Simulation summary

Mn₂Pt₃Zn in No. 123 by DFT-r2SCAN -> D(EF) with spin-orbit interaction 0.19 per eV per atom, cohesive energy with SOC 4.59 eV/atom